formula  symmetry  functional  remark  result
Cu3F2Br4  I4/mmm  PET-MAD-S 1.6 (machine-learned potential)  -  mean atomic volume 22.5 Å^3/atom
Ni6B2Pb5  P-62m  GGA-PBE  -  E_f 0.02 eV atom⁻¹
Sc2InAlO6  R3  r²SCAN  -  E_f -3.15 eV atom⁻¹
Sr2Ru2N3F3  Fmm2  SCAN  doubtful: it includes the strain energy of another functional's geometry  E_f -1.45 eV atom⁻¹